First-principles data

CaZnAl2 (space group #63) by r2SCAN -> states at the Fermi level 0.30 per eV per atom
LaIrPt (space group #74) by r2SCAN -> volume 19.4 Å³/atom
Ti2Bi (space group #139) by r2SCAN -> formation energy -0.19 eV/atom
Fe2NiGa (space group I4/mmm) by r2SCAN -> field gradient Vzz (Ga) -2.42 ×10²¹ V/m², field gradient's asymmetry (Ga) 0.00, quadrupole coupling size (Ga) 9.99 MHz, highest NQR line (Ga) 4.99 MHz
RbKCuCl4 (space group #11) by r2SCAN+rVV10 -> distance to the next valence band of its spin 0.03 eV
Sr3Pb3SnS8 (space group #166) by r2SCAN+rVV10 -> field gradient Vzz (Sn) -1.03 ×10²¹ V/m², field gradient's asymmetry (Sn) 0.00
HfPd4Au3 (space group I4/mmm) by r2SCAN -> states at Fermi level with spin-orbit coupling 0.47 per eV per atom
NpO(SO4) (space group #15) by r2SCAN -> electron effective mass 2.70 m_e